Formula	Space group	Method	Result
LaY3Au4	R-3m, #166	r2SCAN	lanthanum 5d occupation number per atom 2.4; lanthanum 5d band centre (filled states only, Fermi level at zero) -2.32 eV; lanthanum 4f occupation number per atom 0.2; lanthanum 4f band centre (filled states only, Fermi level at zero) -2.19 eV; yttrium 4d occupation number per atom 2.1; yttrium 4d band centre (filled states only, Fermi level at zero) -2.61 eV
BaAgAuSe2	Cmme, #67	r²SCAN+rVV10	effective electron mass in the b direction 0.19 m_e; conduction-band effective mass along c 0.49 m_e; electron effective mass along a 0.79 m_e